According to PBEsol, cubic EuPtGe (001) (P213, cubic) (9.7 Å thick layer) (remark: doubtful: the cells may differ in a second way, such as a distortion that only some of them made, so their differences needn't come from the stated change) has a mean distance to the nearest neighbour of 2.578 Å and a distance between the film's outermost nuclei of 9.194 Å.

At the r2SCAN level, monoclinic W7Mo5 (100) (C2/m, monoclinic) (20.0 Å thick layer) shows a mean distance to the nearest neighbour of 2.702 Å, a distance between the film's outermost nuclei of 17.74 Å and a shortest distance between two atoms of 2.655 Å.

At the r2SCAN level, orthorhombic GaAlBAs3 (100) (Imm2, orthorhombic) (7.5 Å thick layer) shows a mean distance to the nearest neighbour of 2.257 Å, a distance between the film's outermost nuclei of 6.130 Å and a shortest distance between two atoms of 2.031 Å.

According to r2SCAN, the (110) surface of RuPdGa2 (P4/mmm) (4.3 Å film) has a mean distance to the nearest neighbour of 2.596 Å, a distance between the film's outermost nuclei of 2.249 Å and a shortest distance between two atoms of 2.577 Å.

At the PBEsol level, triclinic Au3Ge2 (100) (P-1, triclinic) (9.8 Å thick layer) shows a mean distance to the nearest neighbour of 2.600 Å, a distance between the film's outermost nuclei of 8.395 Å and a shortest distance between two atoms of 2.566 Å.

According to PBEsol, tetragonal MnFe7 (100) (I4/mmm, tetragonal) (9.9 Å thick layer) has a mean distance to the nearest neighbour of 2.393 Å, a distance between the film's outermost nuclei of 7.896 Å and a shortest distance between two atoms of 2.376 Å.

At the PBEsol level, the (101) surface of TiCo5Al4 (P4/mmm) (5.6 Å film) shows a mean distance to the nearest neighbour of 2.376 Å, a distance between the film's outermost nuclei of 5.114 Å and a shortest distance between two atoms of 2.309 Å.

According to r2SCAN, the (101) surface of V3Rh2 (I4/mmm) (8.6 Å film) has a mean distance to the nearest neighbour of 2.392 Å, a distance between the film's outermost nuclei of 7.180 Å and a shortest distance between two atoms of 2.294 Å.

At the r2SCAN level, orthorhombic Sc6IrAg5 (010) (Cmmm, orthorhombic) (21.4 Å thick layer) shows a mean distance to the nearest neighbour of 2.836 Å, a distance between the film's outermost nuclei of 19.11 Å and a shortest distance between two atoms of 2.705 Å.

At the PBEsol level, hexagonal TaFeB (10-10) (P-62m, hexagonal) (15.3 Å thick layer) shows a mean distance to the nearest neighbour of 2.226 Å, a distance between the film's outermost nuclei of 14.27 Å and a shortest distance between two atoms of 2.103 Å.

According to PBEsol, tetragonal CoNi4Cu (101) (P4/mmm, tetragonal) (4.8 Å thick layer) has a mean distance to the nearest neighbour of 2.354 Å, a distance between the film's outermost nuclei of 3.942 Å and a shortest distance between two atoms of 2.282 Å.

According to PBEsol, B1 PuSb (001) (15.3 Å thick layer) has a mean distance to the nearest neighbour of 3.052 Å, a distance between the film's outermost nuclei of 12.51 Å and a shortest distance between two atoms of 3.019 Å.

According to HSE06, orthorhombic BaSrMgAs2 (110) (Cmc21, orthorhombic) (13.1 Å thick layer) has a mean distance to the nearest neighbour of 2.817 Å, a distance between the film's outermost nuclei of 12.52 Å and a shortest distance between two atoms of 2.584 Å.

At the HSE06 level, tetragonal In2PSb (110) (I-42d, tetragonal) (4.4 Å thick layer) shows a mean distance to the nearest neighbour of 2.571 Å, a distance between the film's outermost nuclei of 3.185 Å and a shortest distance between two atoms of 2.492 Å.

At the HSE06 level, trigonal HfZr2SiC4 (11-20) (P3m1, trigonal) (3.4 Å thick layer) shows a mean distance to the nearest neighbour of 1.969 Å, a distance between the film's outermost nuclei of 1.886 Å and a shortest distance between two atoms of 1.760 Å.

According to HSE06, orthorhombic CdZnO2 (100) (Pna21, orthorhombic) (14.7 Å thick layer) has a mean distance to the nearest neighbour of 1.989 Å, a distance between the film's outermost nuclei of 12.91 Å and a shortest distance between two atoms of 1.845 Å.

According to PBEsol, a (11-20) slab of ScTlGeCl6 (thickness ≈ 10 Å, indices referred to the ordered cell, F substituted for the outermost Cl) has a mean distance to the nearest neighbour of 2.403 Å, a height between the outermost atoms of 8.842 Å and a distance from a replaced site to the nearest atom of the rest of the film of 1.878 Å.

According to r2SCAN, tetragonal HgGa2Po4 (101) (I-42m, tetragonal) (5.5 Å thick layer) has a mean distance to the nearest neighbour of 2.673 Å, a distance between the film's outermost nuclei of 4.697 Å and a shortest distance between two atoms of 2.589 Å.

At the PBEsol level, a (100) slab of Ta7Mo (thickness ≈ 9 Å, indexed as {110} in the underlying cubic cell, Cr substituted for the outermost Mo) shows a mean distance to the nearest neighbour of 2.677 Å, a height between the outermost atoms of 6.874 Å and a distance from a replaced site to the nearest atom of the rest of the film of 2.525 Å.

According to PBEsol, a (110) film of HfPtPb (about 11 Å thick, with Si for the outermost Pb) has a mean distance to the nearest neighbour of 2.634 Å, a height between the outermost atoms of 8.820 Å and a distance from a replaced site to the nearest atom of the rest of the film of 2.501 Å.

According to r2SCAN, the (0001) surface of Y2Pd6B (R-3m) (9.3 Å film) has a mean distance to the nearest neighbour of 2.307 Å, a distance between the film's outermost nuclei of 7.201 Å and a shortest distance between two atoms of 2.104 Å.

According to r2SCAN, the (110) surface of MgFeRhPt (F-43m) (8.6 Å film) has a mean distance to the nearest neighbour of 2.582 Å, a distance between the film's outermost nuclei of 7.106 Å and a shortest distance between two atoms of 2.526 Å.

According to r2SCAN+D3(BJ), a two-dimensional structure of tetragonal Bi2O2BrI (P4mm, tetragonal) (1 ML) has a mean distance to the nearest neighbour of 2.646 Å, a height between the outermost atoms of 5.931 Å and a lattice constant a of 3.944 Å.

At the HSE06 level, orthorhombic Fr4RbBr5 (010) (Immm, orthorhombic) (10.9 Å thick layer) shows a mean distance to the nearest neighbour of 3.637 Å, a distance between the film's outermost nuclei of 7.426 Å and a shortest distance between two atoms of 3.505 Å.

At the r2SCAN level, cubic Y2CoZn (110) (Fm-3m, cubic) (9.6 Å thick layer) shows a mean distance to the nearest neighbour of 2.750 Å, a distance between the film's outermost nuclei of 7.468 Å and a shortest distance between two atoms of 2.609 Å.

At the r2SCAN level, rhombohedral RuRh4 (10-11) (R-3m, rhombohedral) (9.2 Å thick layer) shows a mean distance to the nearest neighbour of 2.600 Å, a distance between the film's outermost nuclei of 8.521 Å and a shortest distance between two atoms of 2.570 Å.

According to r2SCAN, tetragonal SrNiSi3 (100) (I4mm, tetragonal) (6.2 Å thick layer) has a mean distance to the nearest neighbour of 2.479 Å, a distance between the film's outermost nuclei of 4.450 Å and a shortest distance between two atoms of 2.231 Å.

According to r2SCAN, the (110) surface of V4MoMn5 (P4/mmm) (8.1 Å film) has a mean distance to the nearest neighbour of 2.403 Å, a distance between the film's outermost nuclei of 6.453 Å and a shortest distance between two atoms of 2.311 Å.

According to HSE06, tetragonal BaCuSeF (100) (P4/nmm, tetragonal) (4.2 Å thick layer) has a mean distance to the nearest neighbour of 2.490 Å, a distance between the film's outermost nuclei of 3.007 Å and a shortest distance between two atoms of 2.448 Å.

At the r2SCAN level, rhombohedral RaWF6 (11-20) (R-3m, rhombohedral) (7.6 Å thick layer) shows a mean distance to the nearest neighbour of 2.060 Å, a distance between the film's outermost nuclei of 6.822 Å and a shortest distance between two atoms of 1.917 Å.

According to HSE06, monoclinic In2Al3PAs4 (010) (Cm, monoclinic) (8.2 Å thick layer) has a mean distance to the nearest neighbour of 2.443 Å, a distance between the film's outermost nuclei of 6.899 Å and a shortest distance between two atoms of 2.319 Å.

At the r2SCAN level, tetragonal Ti2PdSi2 (100) (P4/mbm, tetragonal) (9.3 Å thick layer) shows a mean distance to the nearest neighbour of 2.457 Å, a distance between the film's outermost nuclei of 8.128 Å and a shortest distance between two atoms of 2.309 Å.